Computed values

InGaZnO4 (P2/m), N on O's site next to Sn on In's site, with its cations ordered, on the In site with 6 O neighbours at a mean 2.19 Å and the O site with 1 Ga + 3 In neighbours at a mean 2.15 Å, net spin 1 μB at charge +3 and 2 μB at charge +2, in a metastable form at charge +2 | DD-r2SCAN (remark: it has rearranged away from the named sites; one charge is never the lowest (negative U); the pair isn't bound at some charges; one vibration describes it poorly; such values missed their lab check) | Huang–Rhys factor S for relaxation in charge state +3 from the geometry of charge state +2: 59 | effective harmonic phonon energy of the q = +3 potential energy curve in the +3/+2 configuration coordinate diagram: 22 meV | effective harmonic phonon energy of the q = +2 potential energy curve in the +3/+2 configuration coordinate diagram: 19 meV | spectral width of the emission at T = 0 K (h⁺ capture, initial q = +2): 0.42 eV
hexagonal GeO₂, B dopant on a Ge site (BGe), spin state with total moment 1 μB for defect charge 0 and 0 μB for defect charge -1 | HISS (remark: one vibration describes it poorly; such values missed their lab check) | Huang–Rhys factor S for relaxation in charge state 0 from the geometry of charge state -1: 63 | effective harmonic phonon energy of the q = 0 potential energy curve in the 0/-1 configuration coordinate diagram: 22 meV | Huang–Rhys factor S for relaxation in charge state -1 from the geometry of charge state 0: 41 | effective harmonic phonon energy of the q = -1 potential energy curve in the 0/-1 configuration coordinate diagram: 55 meV | emission FWHM at 0 K for electron capture in charge state 0: 0.47 eV
4H-SiC (P63mc), Si on C's site next to interstitial F, on the hexagonal site of C, net spin 0 μB at charge +1 and 1 μB at charge 0, in a metastable form at charge +1 | DFT-HSE06 (remark: one charge is never the lowest (negative U); one vibration describes it poorly; such values missed their lab check) | Huang–Rhys factor S for relaxation in charge state +1 from the geometry of charge state 0: 52 | effective harmonic phonon energy of the q = +1 potential energy curve in the +1/0 configuration coordinate diagram: 28 meV | effective harmonic phonon energy of the q = 0 potential energy curve in the +1/0 configuration coordinate diagram: 42 meV
quartz (SiO₂) (P3₂21), Sn–F defect pair (SnSi–FO), net spin moment: 1 μB for charge 0, 0 μB for charge -1, metastable defect configuration for charge 0 | DFT-r2SCAN (remark: it has rearranged away from the named sites; one vibration describes it poorly; such values missed their lab check) | Huang–Rhys factor S for relaxation in charge state 0 from the geometry of charge state -1: 57 | effective harmonic phonon energy of the q = 0 potential energy curve in the 0/-1 configuration coordinate diagram: 18 meV | Huang–Rhys factor S for relaxation in charge state -1 from the geometry of charge state 0: 64 | effective harmonic phonon energy of the q = -1 potential energy curve in the 0/-1 configuration coordinate diagram: 19 meV | emission FWHM at 0 K for electron capture in charge state 0: 0.55 eV | spectral width of the emission at T = 0 K (h⁺ capture, initial q = -1): 0.52 eV
ZrHfO₄ (Pc), Au dopant on a Hf site (AuHf), spin state with total moment 1 μB for defect charge -2 and 0 μB for defect charge -3 | DFT-HSE06 (remark: it has rearranged away from the named sites; one vibration describes it poorly; such values missed their lab check) | Huang–Rhys factor S for relaxation in charge state -2 from the geometry of charge state -3: 88 | effective harmonic phonon energy of the q = -2 potential energy curve in the -2/-3 configuration coordinate diagram: 17 meV | Huang–Rhys factor S for relaxation in charge state -3 from the geometry of charge state -2: 74 | effective harmonic phonon energy of the q = -3 potential energy curve in the -2/-3 configuration coordinate diagram: 16 meV | emission FWHM at 0 K for electron capture in charge state -2: 0.39 eV
α-Al₂O₃ (R3̄c), Li dopant on an Al site (LiAl), spin state with total moment 0 μB for defect charge 0 and 1 μB for defect charge -1 | DD-r2SCAN (remark: a lower electronic state was found; one vibration describes it poorly; such values missed their lab check) | Huang–Rhys factor S for relaxation in charge state 0 from the geometry of charge state -1: 25 | effective harmonic phonon energy of the q = 0 potential energy curve in the 0/-1 configuration coordinate diagram: 113 meV | Huang–Rhys factor S for relaxation in charge state -1 from the geometry of charge state 0: 110 | effective harmonic phonon energy of the q = -1 potential energy curve in the 0/-1 configuration coordinate diagram: 54 meV | emission FWHM at 0 K for electron capture in charge state 0: 1.40 eV
Si2N2O (Cmc21), Bi on Si's site, net spin 1 μB at charge -2 and 0 μB at charge -3, in a metastable form at charge -2 | HISS (remark: it has rearranged away from the named sites; one charge is never the lowest (negative U); the same atoms are lower as another defect; one vibration describes it poorly; such values missed their lab check) | Huang–Rhys factor S for relaxation in charge state -2 from the geometry of charge state -3: 72 | effective harmonic phonon energy of the q = -2 potential energy curve in the -2/-3 configuration coordinate diagram: 15 meV | Huang–Rhys factor S for relaxation in charge state -3 from the geometry of charge state -2: 78 | effective harmonic phonon energy of the q = -3 potential energy curve in the -2/-3 configuration coordinate diagram: 21 meV | spectral width of the emission at T = 0 K (h⁺ capture, initial q = -3): 0.44 eV
monoclinic Ga₂O₃, vacancy–Ca defect pair (VO–CaGa), O site: 3-fold Ga coordination, mean distance 1.91 Å, Ga site: 6-fold O coordination, mean distance 2.00 Å, net moment 0 μB (q = +1) and 1 μB (q = 0) | DFT-r2SCAN (remark: one charge is never the lowest (negative U); one vibration describes it poorly; such values missed their lab check) | Huang–Rhys factor S for relaxation in charge state +1 from the geometry of charge state 0: 86 | effective harmonic phonon energy of the q = +1 potential energy curve in the +1/0 configuration coordinate diagram: 20 meV | effective harmonic phonon energy of the q = 0 potential energy curve in the +1/0 configuration coordinate diagram: 23 meV
bixbyite Y₂O₃, Ni dopant on an Y site (NiY), on Y bonded to 6 O at 2.28 Å on average, magnetization 2 μB per cell at charge -1 and 1 μB per cell at charge -2, not the lowest-energy form at charge -2 | DD-r2SCAN (remark: one vibration describes it poorly; such values missed their lab check) | Huang–Rhys factor S for relaxation in charge state -1 from the geometry of charge state -2: 87 | effective harmonic phonon energy of the q = -1 potential energy curve in the -1/-2 configuration coordinate diagram: 22 meV | effective harmonic phonon energy of the q = -2 potential energy curve in the -1/-2 configuration coordinate diagram: 20 meV
MgO (Fm-3m), interstitial H, net spin 0 μB at charge +1 and 1 μB at charge 0 | HISS (remark: one charge is never the lowest (negative U); one vibration describes it poorly; from an extrapolated curve; such values missed their lab check) | Huang–Rhys factor S for relaxation in charge state 0 from the geometry of charge state +1: 47
m-ZrO₂, C dopant on an O site (CO), at the O site with 3 Zr neighbors (average distance 2.09 Å), spin moment 1 μB in the +3 charge state and 2 μB in the +2 charge state | DFT-r2SCAN (remark: it has rearranged away from the named sites; one charge is never the lowest (negative U); the spin is unsure; one vibration describes it poorly; from an extrapolated curve; such values missed their lab check) | Huang–Rhys factor S for relaxation in charge state +2 from the geometry of charge state +3: 92
GaAs, H–vacancy defect pair (Hᵢ–V_As), spin state with total moment 1 μB for defect charge -1 and 0 μB for defect charge -2 | DFT-HSE06 (remark: one charge is never the lowest (negative U); the same atoms are lower as another defect; one vibration describes it poorly; such values missed their lab check) | Huang–Rhys factor S for relaxation in charge state -1 from the geometry of charge state -2: 45 | effective harmonic phonon energy of the q = -1 potential energy curve in the -1/-2 configuration coordinate diagram: 9 meV | Huang–Rhys factor S for relaxation in charge state -2 from the geometry of charge state -1: 54 | effective harmonic phonon energy of the q = -2 potential energy curve in the -1/-2 configuration coordinate diagram: 12 meV | spectral width of the emission at T = 0 K (h⁺ capture, initial q = -2): 0.09 eV
zinc-blende ZnS (F4̄3m), N dopant on a S site (NS), spin state with total moment 0 μB for defect charge +1 and 1 μB for defect charge 0 | DFT-HSE06 (remark: it has rearranged away from the named sites; one vibration describes it poorly; from an extrapolated curve; such values missed their lab check) | Huang–Rhys factor S for relaxation in charge state +1 from the geometry of charge state 0: 22
baddeleyite-type HfO₂, Ta–N defect pair (TaHf–NO), at the O site with 3 Hf neighbors (average distance 2.08 Å), spin moment 0 μB in the +2 charge state and 1 μB in the +1 charge state | HISS (remark: one charge is never the lowest (negative U); a lower electronic state was found; one vibration describes it poorly; such values missed their lab check) | Huang–Rhys factor S for relaxation in charge state +2 from the geometry of charge state +1: 34 | effective harmonic phonon energy of the q = +2 potential energy curve in the +2/+1 configuration coordinate diagram: 73 meV | Huang–Rhys factor S for relaxation in charge state +1 from the geometry of charge state +2: 94 | effective harmonic phonon energy of the q = +1 potential energy curve in the +2/+1 configuration coordinate diagram: 40 meV